Computed values

compound	symmetry	method	remark	result
Cr2 K2 Mn1 S6	C2/m, no. 12	r²SCAN	-	phonon mean-free-path at a normalised accumulated thermal conductivity of 0.5 at 300 K (Peierls–Boltzmann equation, r²SCAN) 13.0 nm; r2SCAN BTE 4ph share of heat-carrying phonon scattering at T = 300 K 9.8 %
N2 Na1 Ta1	Fd3̄m, no. 227	MPB, on r2SCAN+rVV10 with the gap of HSE06	-	min. wavelength for anomalous dispersion (negative β2) in a waveguide 1533 nm
Ta5 W2	R3̄m, no. 166	r²SCAN	-	width of the photon-energy interval showing hyperbolic behaviour 0.00 eV; C* 1; L* 76; red–green coordinate a* 0.00; CIELAB b* 0.0; plasma energy (minimum over polarisation directions) 5.93 eV
Al2 As1 Cu1 Se2	I4̄m2, no. 119	r2SCAN+rVV10	-	E_form -0.68 eV atom⁻¹
Cu1 Ge12 P3 Si16	P1, no. 1	r²SCAN	-	E_form 0.02 eV atom⁻¹
SrLaZn10	Pmmm	r²SCAN	-	net magnetic moment μ 0.00 μB per atom
Ba2 Ni1 O6 Te1	R3̄m, no. 166	r²SCAN	-	calculated bandgap energy 2.34 eV
Dy1 O4 Pa1	P4/mmm, no. 123	HSE	4f moments left out	net magnetic moment μ 0.00 μB per atom